Calculated properties

1. HfScCo4Si4 in Cmmm: DFT-LDA average volume per atom 12.7 Å^3/atom
2. B4PAsSb2 in I-42m: GGA-PBEsol lowest ω_opt(Γ) (< 0 if imaginary) 162.3 cm^-1